Task: estimate the ωB97M-V//ωB97X-D3(BJ) result for gaseous In(O2CH) (name: (formato)indium).
Answer: ground-state spin multiplicity (2S + 1) 1

Task: estimate the ωB97M-V//ωB97X-D3(BJ) result for gaseous Nb(NEt2)3 (name: tris(diethylamido)niobium).
Answer: ground-state spin multiplicity (2S + 1) 3

Task: estimate the ωB97M-V//ωB97X-D3(BJ) result for gaseous RuCl(CO)3 (name: tricarbonylchlororuthenium).
Answer: ground-state spin multiplicity (2S + 1) 2

Q: What does ωB97M-V//PBE0-D3(BJ) give for gaseous Ru(CO)5?
A: The ground-state multiplicity is 1.

Task: estimate the ωB97M-V//ωB97X-D3(BJ) result for gaseous V(NEtMe)⁺ (rearranged, cation of: (ethylmethylamido)vanadium).
Answer: ground-state spin multiplicity (2S + 1) 4

Q: What does ωB97M-V//ωB97X-D3(BJ) give for gaseous AlH2(AsH3)⁺ (cation of: (arsine)dihydridoaluminium)?
A: The ground-state spin multiplicity (2S + 1) is 1.

Task: estimate the ωB97M-V//ωB97X-D3(BJ) result for gaseous W(OC6H5)Cl4.
Answer: spin multiplicity of the ground state 2

Q: What does ωB97M-V//PBE0-D3(BJ) give for gaseous MoCl4(OH)?
A: The ground-state multiplicity is 2.

Q: What does ωB97M-V//ωB97X-D3(BJ) give for gaseous FeF2(CO)2 (name: dicarbonyldifluoroiron)?
A: The ground-state spin multiplicity (2S + 1) is 5.

Q: What does ωB97M-V//ωB97X-D3(BJ) give for gaseous Fe(CO)2⁺ (cation of: dicarbonyliron)?
A: The ground-state spin multiplicity (2S + 1) is 4.

Task: estimate the ωB97M-V//ωB97X-D3(BJ) result for gaseous V(SH)⁻ (anion of: (sulfanyl)vanadium).
Answer: ground-state spin multiplicity (2S + 1) 4

Task: estimate the ωB97M-V//ωB97X-D3(BJ) result for gaseous TiCl⁻ (anion of: titanium monochloride).
Answer: ground-state spin multiplicity (2S + 1) 3

Task: estimate the ωB97M-V//PBE0-D3(BJ) result for gaseous PtCl2(CO)2.
Answer: ground-state multiplicity 1

Task: estimate the ωB97M-V//ωB97X-D3(BJ) result for gaseous Ge(CF3)⁻ (anion of: (trifluoromethyl)germanium).
Answer: ground-state spin multiplicity (2S + 1) 3

Task: estimate the ωB97M-V//ωB97X-D3(BJ) result for gaseous MoCp⁺ (cation of: (cyclopentadienyl)molybdenum).
Answer: ground-state spin multiplicity (2S + 1) 3

Task: estimate the ωB97M-V//ωB97X-D3(BJ) result for gaseous RuCpMe (name: (cyclopentadienyl)(methyl)ruthenium).
Answer: ground-state spin multiplicity (2S + 1) 1

Q: What does ωB97M-V//ωB97X-D3(BJ) give for gaseous MoCl2Br2⁻ (anion of: dibromodichloromolybdenum)?
A: The ground-state spin multiplicity (2S + 1) is 4.

Q: What does ωB97M-V//PBE0-D3(BJ) give for gaseous Rh(C5Me5)(chd) (chd: 1,3-cyclohexadiene)?
A: The ground-state multiplicity is 1.

Task: estimate the ωB97M-V//ωB97X-D3(BJ) result for gaseous MoO(OEt)⁻ (anion of: ethoxooxomolybdenum).
Answer: ground-state spin multiplicity (2S + 1) 3

Q: What does ωB97M-V//ωB97X-D3(BJ) give for gaseous InMe(dmae)⁺ (cation of: (2-dimethylaminoethoxo)(methyl)indium)?
A: The ground-state spin multiplicity (2S + 1) is 1.

Task: estimate the ωB97M-V//ωB97X-D3(BJ) result for gaseous IrO2F2⁻ (anion of: difluorodioxoiridium).
Answer: ground-state spin multiplicity (2S + 1) 1

Task: estimate the ωB97M-V//ωB97X-D3(BJ) result for gaseous Nb(SH)3⁺ (cation of: tris(sulfanyl)niobium).
Answer: ground-state spin multiplicity (2S + 1) 2

Q: What does ωB97M-V//ωB97X-D3(BJ) give for gaseous MoCpMe (name: (cyclopentadienyl)(methyl)molybdenum)?
A: The ground-state spin multiplicity (2S + 1) is 3.

Task: estimate the ωB97M-V//ωB97X-D3(BJ) result for gaseous Co(acac)2⁻ (anion of: bis(acetylacetonato)cobalt) (remark: a ground state's spin is unsure).
Answer: ground-state spin multiplicity (2S + 1) 3